DFT results

Q: What does DFT (r2SCAN) give for Ir-substituting P at the [001] symmetric tilt Σ5 (310) grain boundary in CsCl-type IrAl (one solute atom per 0.85 nm²) (remark: not checked against measurements; the solute relaxes over 1 Å off that site)?
A: The E_seg,min (from a substitutional site in bulk IrAl, negative if bound) is -2.31 eV.